Simulation summary

W5Ge3 in No. 140, -2% equibiaxial strain in (001) | r2SCAN | lattice parameter along the a axis 9.630 angstrom | c lattice constant 5.129 angstrom | crystal density 15.88 g/cm3 | average nearest-neighbor distance ⟨d_NN⟩ 2.541 angstrom | shortest Ge nearest-neighbour distance 2.533 angstrom | distance from germanium to the furthest atom in its first coordination sphere 2.898 angstrom; vs observed: W5Ge3 (Cr5B3 type, I4/mcm): a = 6.25, c = 11.72 Å (quenched from 77 kbar synthesis, X-ray powder diffraction)
Ba5Mg in No. 12 | r2SCAN | lattice parameter along the a axis 15.36 angstrom | lattice parameter b 4.496 angstrom | c lattice constant 10.96 angstrom | crystal density 3.397 g/cm3 | average nearest-neighbor distance ⟨d_NN⟩ 3.859 angstrom | lattice angle β of the conventional cell 113.2 degrees
Y2Co4Si3P in No. 99, -1% uniaxial strain parallel to [110] | r2SCAN | lattice parameter along the a axis 3.849 angstrom | c lattice constant 9.579 angstrom | crystal density 6.188 g/cm3 | average nearest-neighbor distance ⟨d_NN⟩ 2.383 angstrom | shortest P nearest-neighbour distance 2.214 angstrom | distance from phosphorus to the furthest atom in its first coordination sphere 2.462 angstrom
Sn2Sb2Te5 in No. 164 | r2SCAN+rVV10 | lattice parameter along the a axis 4.370 angstrom | c lattice constant 17.68 angstrom | crystal density 6.354 g/cm3 | average nearest-neighbor distance ⟨d_NN⟩ 3.081 angstrom
Ni7Sn in No. 187, -3.6% equibiaxial strain in (0001) | r2SCAN | lattice parameter along the a axis 4.910 angstrom | c lattice constant 4.259 angstrom | crystal density 9.891 g/cm3 | average nearest-neighbor distance ⟨d_NN⟩ 2.413 angstrom | shortest Sn nearest-neighbour distance 2.455 angstrom | distance from tin to the furthest atom in its first coordination sphere 2.590 angstrom
Sn7S2Se2Te3 in No. 12, -1.5% uniaxial strain parallel to [100] | PBEsol | lattice parameter along the a axis 18.47 angstrom | lattice parameter b 4.277 angstrom | c lattice constant 10.41 angstrom | crystal density 6.253 g/cm3 | average nearest-neighbor distance ⟨d_NN⟩ 2.932 angstrom | shortest Sn nearest-neighbour distance 2.865 angstrom
CdHgGe2P3As in No. 1 | r2SCAN | lattice parameter along the a axis 5.781 angstrom | lattice parameter b 5.820 angstrom | c lattice constant 6.835 angstrom | crystal density 5.623 g/cm3 | average nearest-neighbor distance ⟨d_NN⟩ 2.405 angstrom
MgCd2Te3 in Cc, -0.5% uniaxial strain along [010] | HSE06 | lattice parameter along the a axis 8.010 angstrom | lattice parameter b 13.78 angstrom | c lattice constant 8.016 angstrom | crystal density 5.040 g/cm3 | average nearest-neighbor distance ⟨d_NN⟩ 2.808 angstrom | shortest Cd nearest-neighbour distance 2.839 angstrom
ErZrBi in No. 129, at p = 4.5 GPa | PBEsol | lattice parameter along the a axis 4.314 angstrom | c lattice constant 8.015 angstrom | crystal density 10.41 g/cm3 | average nearest-neighbor distance ⟨d_NN⟩ 3.070 angstrom | shortest Er nearest-neighbour distance 3.094 angstrom | distance from erbium to the furthest atom in its first coordination sphere 3.456 angstrom
In3Ga4AlAs8 in No. 6, +2% equibiaxial strain in (010) | r2SCAN | lattice parameter along the a axis 6.925 angstrom | lattice parameter b 4.066 angstrom | c lattice constant 14.54 angstrom | crystal density 5.071 g/cm3 | average nearest-neighbor distance ⟨d_NN⟩ 2.510 angstrom | shortest In nearest-neighbour distance 2.603 angstrom
KZnCoH6 in No. 149, at p = 5 GPa | PBEsol | lattice parameter along the a axis 4.319 angstrom | c lattice constant 5.245 angstrom | crystal density 3.321 g/cm3 | average nearest-neighbor distance ⟨d_NN⟩ 1.642 angstrom | shortest K nearest-neighbour distance 2.334 angstrom | distance from potassium to the furthest atom in its first coordination sphere 2.334 angstrom
Mg3Pt3Zn2 in Immm, +0.5% biaxial strain in the (001) plane | r2SCAN | lattice parameter along the a axis 3.651 angstrom | lattice parameter b 4.079 angstrom | c lattice constant 16.38 angstrom | crystal density 10.74 g/cm3 | average nearest-neighbor distance ⟨d_NN⟩ 2.688 angstrom | shortest Mg nearest-neighbour distance 2.730 angstrom